Calculations on a neutral O-site vacancy (V_O) (next to 1 Si) in Ge1 O8 Si2 Sn1 in P-4, #81 (24 atoms per supercell, pure elements as reference) with HSE06 hybrid DFT yield a formation energy of 3.41 eV. Calculations on KZrSe2F in P21/m with DFT (PBEsol) (remark: doubtful) yield a directionally averaged hole effective mass (harmonic mean) of 0.353 m0. With TPSS, we obtain for Ge1 Si2 Sn1 (100) in Ama2, #40 (12.1 Å layer with hydrogen surface passivation) an IP of 4.43 eV. Calculations on Ni1 V8 in I4/mmm, #139 with DFT (PBEsol) (remark: without LO-TO splitting) yield a highest optical phonon frequency at Γ of 313 cm^-1. With PET-OMat-S (machine-learned potential), we obtain for Ge substituting for Al (next to 6 Al, 2 Nb, 2 Ti and 2 W) in TiNbWAl5 in P4/mmm (1 in 20) a ΔE_sub of 0.39 eV. With HSE06 hybrid DFT, we obtain for a neutral Cd-site vacancy (V_Cd) in Cd1 Cs1 Gd1 Se3 in Cmcm, #63 (calculated in a cell of 36 atoms) (remark: doubtful) a calculated widest band gap in the vicinity of the Fermi level of 2.212 eV, a calculated energy gap between occupied and unoccupied states of 0.169 eV, a total spin moment ms of the cell of 40 μ_B and a highest spin moment of any atom of 7.032 μ_B. Experiment gives undoped Cd1 Cs1 Gd1 Se3 (Cmcm) a band gap of 2.54 eV (single crystal, (001) face). Calculations on Cd substituting for Ga (site 2 of 4) in Ga4Al4AsSb7 in Cm (25% Cd) with HSE06 hybrid DFT yield a calculated widest band gap in the vicinity of the Fermi level of 0.445 eV and a calculated energy gap between occupied and unoccupied states of 0.000 eV. With vdW-DF3-opt2, we obtain for a (100) surface slab of Ba1 Ca1 Zn1 (~14 Å thick, indexed on the ordered crystal's axes) a work function Φ of 2.99 eV. Calculations on Au1 Ga1 S2 (010) in Cc, #9 (4.2 Å thick) with DFT (PBEsol) yield an electron affinity (EA) of 3.98 eV. Calculations on Pd substituting for Mg in chalcopyrite MgSiAs2 in I-42d (1 in 16) with DFT-LDA (remark: doubtful: it includes the strain energy of another functional's geometry) yield a ΔE_sub of 1.47 eV. Calculations on substitutional Zr on the Ca site (Zr_Ca) (4-fold site) in Ca5 Pd2 in P-1, #2 (1/20 substitution) with MACE-MPA-0 (machine-learned potential) yield a ΔE_sub of 0.83 eV. Calculations on a neutral Zr-on-Ge antisite in ZrNbGe2Sb2 in P4mm (24-atom cell) with LAK yield a N(E) within ~0.4 eV of EF of 0.347 states/eV per atom.